First-principles data

With r2SCAN+rVV10, we obtain for one CH4 molecule on free-standing graphene with a six-atom hole (one ring) whose 6 rim atoms are replaced by N (dissociated and chemisorbed) (remark: one such state, which may not be the lowest) a distance of its centre of mass from the sheet's mid-plane of 1.11 Å, a lateral distance of its centre of mass from the defect's centre of 1.34 Å, a Bader charge of the molecule's atoms together of 1.05 e, a shortest distance from the molecule's H to the sheet's N of 1.02 Å, a shortest distance from the molecule's C to the sheet's N of 1.48 Å and a longest C-H distance between the molecule's formerly bonded atoms of 3.680 Å.